DFT results

| crystal | case | functional | remark | result |
|---|---|---|---|---|
| pristine cobalt (0001) substrate | N atom (bonded to 3 Co of the surface) of adsorbed atomic N, coverage 1.19 per nm² | RPBE ΔSCF on r²SCAN+rVV10 geometries | - | N 1s binding energy (referenced to the Fermi level, calibrated to one measured line) 396.51 eV |
| stack of HfO2 (monoclinic, (010) orientation) between TiN(001) electrodes with its oxygen content raised by 3.7 atoms/nm² | N atom (bonded to 5 Ti at 2.04 to 2.10 Å; 2.3 Å from the defect's centre; 2.2 Å into the electrode from the electrode's outer plane) at a Ti vacancy (in the electrode's outer plane) in a stack | PBEsol ΔSCF on r²SCAN geometries | atoms' shifts narrowly missed their lab check; one small model of the interface; includes a wider rearrangement of the stack; atoms move off their sites | N 1s BE (vs. EF, calibrated to one measured line) 396.83 eV; N 1s core-electron binding energy (CEBE) minus its mean inside the electrode without the defect -0.55 eV; initial-state component of the N 1s binding-energy shift, referenced to the average peak position inside the electrode in the defect-free structure -0.52 eV; screening contribution to the N 1s binding-energy shift, referenced to the average inside the electrode of the defect-free stack -0.03 eV |
| TaN(100) (cubic, clean, distorted) | N atom (bonded to 2 H and N, and to Ta of the surface; one of 2 alike) of intact adsorbed N2H4, coverage 0.65 per nm² | RPBE ΔSCF on r²SCAN+rVV10 geometries | its lab check passed, but had no case like this; the thin slab distorts; the surface is metastable, as it has a lower form; the slab is probably too thin, so it may be 0.4 eV off | N 1s binding energy (referenced to the Fermi level, calibrated to one measured line) 401.70 eV; N 1s chemical shift referenced to the substrate's own N 1s line 3.25 eV |
| 4H-SiC(0001) surface with one OH bonded to each topmost Si atom | N atom (in C6H18N3Ti; bonded to 2 C and Ti; one of 3 alike) of the adsorbed product of the step O-H* + Ti(NMe2)4 → O-Ti(NMe2)3* + HNMe2, coverage 1.02 per nm² | HSE06 ΔSCF on r²SCAN+rVV10 geometries | its lab check passed, but had no case like this; an idealized termination; the product may have lower forms | BE(N 1s) relative to E_vac of the surface prior to adsorption (single-line experimental calibration) 402.86 eV |
| TiN(100) (clean surface) | N atom (in H3N2; bonded to 2 H and N, and to Ti of the surface) of the adsorbed product of the step N2H4 → NHNH2* + H* (N2H4 dissociates at a bond to H), coverage 0.86 per nm² | RPBE ΔSCF on r²SCAN+rVV10 geometries | its lab check passed, but had no case like this; the program warned about the relaxation's electronic state; the product may have lower forms | N 1s binding energy (referenced to the Fermi level, calibrated to one measured line) 400.68 eV; N 1s chemical shift referenced to the substrate's own N 1s line 3.46 eV |
| bare In0.5Ga0.5As(110) | N atom (bonded to 2 H and N, and to Ga of the surface) of intact adsorbed N2H4, coverage 0.69 per nm² | HSE06 ΔSCF on r²SCAN+rVV10 geometries | its lab check passed, but had no case like this; the alloy is an ordered stand-in | BE(N 1s) relative to E_vac of the surface prior to adsorption (single-line experimental calibration) 405.73 eV |
| GaAs(110) (clean surface) | N atom (in NH2; bonded to 2 H, and to Ga of the surface) of the adsorbed product of the step NH3 → NH2* + H* (NH3 dissociates at a bond to H), coverage 0.74 per nm² | PBEsol ΔSCF on r²SCAN+rVV10 geometries | its lab check passed, but had no case like this; the product may have lower forms | BE(N 1s) relative to E_vac of the surface prior to adsorption (single-line experimental calibration) 401.94 eV |
| adsorbate-free Ge(100) with buckled Ge-Ge dimers in a p(2×2) arrangement | N atom (bonded to 2 H and N, and to Ge of the surface) of intact adsorbed N2H4, coverage 0.78 per nm² | HSE06 ΔSCF on r²SCAN+rVV10 geometries | - | BE(N 1s) relative to E_vac of the surface prior to adsorption (single-line experimental calibration) 406.47 eV |
| pristine tungsten (110) substrate | N atom (bonded to 2 C and Hf) of intact adsorbed Hf(NEtMe)4, coverage 0.67 per nm² | r²SCAN ΔSCF on r²SCAN+rVV10 geometries | its lab check passed, but had no case like this; the hole is probably overscreened in this small cell; a charge-transfer final state, so the main line may lie higher | N 1s binding energy (referenced to the Fermi level, calibrated to one measured line) 398.10 eV |
| monoclinic HfO2(-111) fluorinated to 18.3 F atoms/nm² | N atom (bonded to 2 N, and to Hf of the surface) of intact adsorbed benzotriazole, coverage 0.76 per nm² | r²SCAN ΔSCF on r²SCAN+rVV10 geometries | its lab check passed, but had no case like this; the surface is metastable, as it has a lower form; a bond of the surface opens | BE(N 1s) relative to E_vac of the surface prior to adsorption (single-line experimental calibration) 407.99 eV |
| bare β-Si3N4(10-10) | surface N atom (bonded to 3 Si; 2.0 Å below the adsorbate-free surface's top heavy atom) beside reacted BCl3 (split into BCl2 (on N) and Cl (on Si)), coverage 0.76 per nm² | PBEsol ΔSCF on r²SCAN+rVV10 geometries | its lab check passed, but had no case like this; other products may be lower | BE(N 1s) relative to E_vac of the surface prior to adsorption (single-line experimental calibration) 403.62 eV; N 1s chemical shift referenced to the substrate's own N 1s line -0.04 eV |
| bare (010) surface of NiSi (space group Pnma, b < a and b < c) | N atom (bonded to 2 C and Sn, and to Ni of the surface; one of 2 alike) of intact adsorbed Sn(NMe2)4, coverage 0.44 per nm² | r²SCAN ΔSCF on r²SCAN+rVV10 geometries | its lab check passed, but had no case like this; the thin slab distorts; the surface is metastable, as it has a lower form; at best metastable, as a reacted form is lower | N 1s binding energy (referenced to the Fermi level, calibrated to one measured line) 397.25 eV |
| AlN (10-10) face with all top aluminum sites singly occupied by NH2 and all top nitrogen sites singly occupied by hydrogen | surface N atom (bonded to 3 H and Al; donating an H bond to N, donating an H bond to O; 0.1 Å above the adsorbate-free surface's top heavy atom) beside reacted acetic acid (split into C2H3O2 (with no bond to the surface) and H (on N)), coverage 1.08 per nm² | r²SCAN ΔSCF on r²SCAN+rVV10 geometries | its lab check passed, but had no case like this; other products may be lower | BE(N 1s) relative to E_vac of the surface prior to adsorption (single-line experimental calibration) 403.87 eV; N 1s chemical shift referenced to the substrate's own N 1s line 3.00 eV; initial-state term of ΔEB(N 1s) relative to the substrate line 1.67 eV; ΔBE_final(N 1s) vs. substrate peak 1.33 eV |
| 2×1-reconstructed Si(100) slab with both atoms of every dimer singly F-terminated | N atom (in C2H6N; bonded to 2 C, and to Si of the surface) of reacted Ti(NMe2)4 (split into C6H18FN3Ti (with F from the slab, with no bond to the surface) and C2H6N (on Si)), coverage 0.85 per nm² | PBEsol ΔSCF on r²SCAN+rVV10 geometries | its lab check passed, but had no case like this; other products may be lower | BE(N 1s) relative to E_vac of the surface prior to adsorption (single-line experimental calibration) 404.30 eV |
| pristine rhodium (111) substrate | N atom (in C2H5N; bonded to 2 C, and to 2 Rh of the surface) of the adsorbed product of the step NMe2* → MeN=CH2* + H* (earlier: NMe2 is adsorbed alone), coverage 1.01 per nm² | PBEsol ΔSCF on r²SCAN+rVV10 geometries | its lab check passed, but had no case like this; the product may have lower forms | N 1s binding energy (referenced to the Fermi level, calibrated to one measured line) 398.52 eV |
| Mo(110), with half a layer of O in threefold hollows (2×1) | N atom (bonded to 2 C and Ti; one of 2 alike) of intact adsorbed Ti(NMe2)4, coverage 0.89 per nm² | PBEsol ΔSCF on r²SCAN+rVV10 geometries | its lab check passed, but had no case like this; at best metastable, as a reacted form is lower | N 1s binding energy (referenced to the Fermi level, calibrated to one measured line) 397.99 eV |
| bare Cu(100) | N atom (in H8NSi3; bonded to 3 Si, and to Cu of the surface) of reacted trisilylamine (split into H8NSi3 (on Cu) and H (on Cu)), coverage 0.99 per nm² | r²SCAN ΔSCF on r²SCAN+rVV10 geometries | its lab check passed, but had no case like this; other products may be lower | N 1s binding energy (referenced to the Fermi level, calibrated to one measured line) 397.88 eV |
| TMS-functionalized α-cristobalite SiO2(101) with 2.4 O-TMS and 2.4 OH per nm² | N atom (in a molecule with no bond to the surface; bonded to H, C and N; donating an H bond to O) of intact adsorbed 1,2,4-triazole, coverage 0.61 per nm² | r²SCAN ΔSCF on r²SCAN+rVV10 geometries | its lab check passed, but had no case like this; one of several forms of this termination | BE(N 1s) relative to E_vac of the surface prior to adsorption (single-line experimental calibration) 406.25 eV |
| hydroxylated (-111) surface of monoclinic ZrO2 with 4.5 bridging OH groups per nm² | N atom (bonded to N and C) of intact adsorbed benzotriazole, coverage 0.75 per nm² | PBEsol ΔSCF on r²SCAN+rVV10 geometries | its lab check passed, but had no case like this; at best metastable, as a reacted form is lower; a bond of the surface opens | BE(N 1s) relative to E_vac of the surface prior to adsorption (single-line experimental calibration) 404.48 eV |
| bare Si0.5Ge0.5(100) in the p(2×2) buckled-dimer reconstruction | N atom (bonded to 2 C and Hf; one of 2 alike) of intact adsorbed HfCp(NMe2)3, coverage 0.82 per nm² | PBEsol ΔSCF on r²SCAN+rVV10 geometries | its lab check passed, but had no case like this; one random arrangement of the alloy; partly dissociated, with a bond stretched by over 18%; at best metastable, as a reacted form is lower | BE(N 1s) relative to E_vac of the surface prior to adsorption (single-line experimental calibration) 402.73 eV |